Simulation summary

Formula	Symmetry	System	Functional	Remark	Surface energy [J/m2]
orthorhombic NiGe	Pnma, orthorhombic	(010)-oriented surface, 5.1 Å thick film	PW91	doubtful: it includes the strain energy of another functional's geometry	1.38